Calculated properties

Formula, Space group, Theory, Result
C14 Laves phase Re₂Y, -, r2SCAN, density 13.75 g/cc; formation energy ΔE_cp relative to the most competing phases -174 meV atom⁻¹; E_coh 6.63 eV per atom; density of states at the Fermi energy 0.71 per eV per atom
ZrFeTe, F-43m, r2SCAN, density 8.21 g/cc; formation energy ΔE_cp relative to the most competing phases 250 meV atom⁻¹; E_coh 4.65 eV per atom
SnPb₂F₆, Pmc2₁, r2SCAN+rVV10, lowest zone-centre optical mode frequency -61 cm^-1; maximum phonon frequency ω_max at Γ (with NAC) 458 cm^-1
Nb₃Na₂RbO₉, P3c1, "r2SCAN, of the electrons alone, at long wavelengths", birefringence Δn 0.089; index of refraction 2.210
Zn₃GeP₂S₂, Pmc2₁, HSE06, E_form -0.61 eV per atom
ZnCaBr₄, I4₁/a, r2SCAN+rVV10, net magnetic moment μ 0.00 μ_B/atom
LuNa₃I₆, C2, r2SCAN+rVV10, E_form -1.47 eV per atom
HgHf₂B₂Te, P3m1, LDA, density 12.44 g/cc; density of states at the Fermi energy 0.50 per eV per atom
InPbTl₂Cl₅, C2, optB86b-vdW, calculated bandgap 1.61 eV
LiSO3F, C2/m, r2SCAN+rVV10, E_form -1.96 eV per atom
Zr₃YAs₄, Pm-3m, "the learned potential PET-MAD, at its own relaxed structure and not DFT's", "MLIP-relaxed volume 21.33 Å³/atom; formation energy from a machine learning potential at its own optimized geometries -1.392 eV per atom; formation energy with respect to competing phases, with relaxations and energies from the same ML interatomic potential 67 meV atom⁻¹"
NaSbS₂ (sodium antimony disulfide), Pm, "r2SCAN, averaged at 300 K", ⟨m_h*⟩ 0.19 mₑ
MgSrH₄, Cmc2₁, r2SCAN+rVV10, E_form -0.51 eV per atom
ordered SnBr₁.₇₅Cl₀.₂₅, Pm, "r2SCAN+rVV10 with independent particles and HSE06's gap, at long wavelengths", static birefringence Δn (IPA) 0.116; static refractive index in the independent-particle approximation 2.36
ZnCrO₄ (zinc chromate), Cmcm, r2SCAN+rVV10, wavenumber of the softest optical phonon 120 cm^-1; maximum phonon frequency ω_max at Γ (with NAC) 1024 cm^-1; total bandwidth of hyperbolic dispersion 347 cm^-1
Ru₂ThSi₂, I4/mmm, PBEsol, net magnetic moment μ 0.00 μ_B/atom